Calculations on a slab model of the orthorhombic Pca21 Hf$_{0.5}$Zr$_{0.5}$O$_{2}$ (011) surface (free-standing, 8 cation layers) (spontaneous polarization along c, Hf and Zr on alternating atomic planes, 2 F⁻ per 37 Å² added at the positive surface with an equal number of O exchanged for F at the negative one) with one-shot HSE06 on r2SCAN+rVV10 orbitals and geometries (remark: not checked against measurements; the bare film is only metastable; it may have no barrier to the lower form; only metastable) yield an ionisation energy change ΔIE from the bare film (bulk band-edge reference, two-face average) of -0.17 eV.
Calculations on a free-standing (101) film of 8 cation layers cut from polar orthorhombic (Pca21) HfO2 (polar axis c, with 3 × (O replaced by NH) on each face per 36 Å² cell) with r2SCAN+rVV10 (remark: not checked against measurements; the bare film is only metastable; it may have no barrier to the lower form; sensitive to the arrangement of H; only metastable) yield an ionisation energy change ΔIE from the bare film (bulk band-edge reference, two-face average) of -0.88 eV.
Calculations on an antipolar o-ZrO$_{2}$ (100) film (Pbca, freestanding, 6 cation layers thick) (2 adsorbed HF per face per 27 Å² surface unit cell, indices based on a 10.1 × 5.3 × 5.1 Å unit cell) with r2SCAN+rVV10 (remark: not checked against measurements; the bare film is only metastable; sensitive to the arrangement of H) yield an ionisation energy change ΔIE from the bare film (bulk band-edge reference, two-face average) of 0.26 eV.